Computed values

At the PBE+D3(BJ) level, an isolated sheet of HfPtS2Se2 (space group Pm) (2 ML) (remark: doubtful: the gap is so narrow that the bands may be inverted) shows a CBM effective mass of 0.51 m_e.
According to SCAN, an isolated sheet of ordered In0.5Ga0.5S (space group R3m) (1 monolayer) has a CBM effective mass of 0.23 m_e.
At the rev-vdW-DF2 level, W2S3Se (space group Pm) (remark: doubtful) shows a CBM effective mass of 0.55 m_e.
At the PBEsol level, Be2Zn4Te3Se3 (space group Cm) shows a CBM effective mass of 0.15 m_e.
At the r2SCAN level, TlAgAl2F8 (space group I4/mmm) shows a CBM effective mass of 1.47 m_e.
According to PBE+U, ordered Hf0.25Ti0.75O2 (space group Amm2) (remark: doubtful) has a CBM effective mass of 1.81 m_e.
At the LDA level, ZB GaAs shows a CBM effective mass of 0.03 m_e. Experiment gives GaAs (F-43m) an electron mass of 0.068 m_e (zincblende).
According to PBEsol, AlInP2 (space group P-4m2) has a CBM effective mass of 0.33 m_e.
At the WC level, an isolated sheet of chloromagnesite (MgCl2) (1 monolayer) shows a CBM effective mass of 0.39 m_e.
According to PBEsol, Ta2Nb4O15 (space group Cm) (remark: doubtful) has a CBM effective mass of 1.46 m_e.
At the PBE level, Li3GaIn2O6 (space group C2/m) shows a CBM effective mass of 0.33 m_e.
According to optB88-vdW, an isolated sheet of HfSSe (space group P2/m) (1 monolayer) has a CBM effective mass of 0.32 m_e.
At the PBEsol level, GeSi2O6 (space group C222) shows a CBM effective mass of 0.54 m_e.
According to r2SCAN, Ga2AlSb2As (space group Cm) has a CBM effective mass of 0.08 m_e.
At the PBE+D3(BJ) level, Be2Cd2HgTe5 (space group R3m) shows a CBM effective mass of 0.10 m_e.
According to r2SCAN, LuScSi2O7 (space group C2) has a CBM effective mass of 2.10 m_e.
According to r2SCAN, PbSnSTe (space group R3m) has a CBM effective mass of 0.14 m_e.
According to r2SCAN, KNaAlGaTe4 (space group I222) has a CBM effective mass of 0.31 m_e.
According to PBE, WMoSSe3 (space group Cm) (remark: doubtful) has a CBM effective mass of 0.57 m_e.
At the rSCAN level, K3SO2 (space group P3) shows a CBM effective mass of 0.68 m_e.
According to rVV10, Mo2S3Se (space group Pm) (remark: doubtful) has a CBM effective mass of 0.70 m_e.
At the AM05 level, Ga4Al2P3N3 (space group C222) shows a CBM effective mass of 0.16 m_e.
At the PBE+D3(BJ) level, an isolated sheet of Sb2S3 (space group R-3m) (2 ML) shows a CBM effective mass of 0.15 m_e.
According to LDA, Li2ScBiS4 (space group C2/m) (remark: doubtful) has a CBM effective mass of 0.89 m_e.